monoclinic W2Mo2Se3Te5 (Cm), at 4 GPa
functional: mTASK
directionally averaged hole effective mass (harmonic mean): 0.967 mₑ